Calculated properties

We ran AM05 on the (001) surface of SrPtSi (space group P2₁3) (9.8 Å film) and found that its workfunction is 2.8 eV.

We ran AM05 on the (001) surface of Th2S3-type titanium(III) oxide (space group Pnma) (4.1 Å film) and found that its workfunction is 3.5 eV. Measurements on Ti2O3 (R-3c) find a work function of 3.9 eV (single crystal, (10-12) face, UHV cleaved).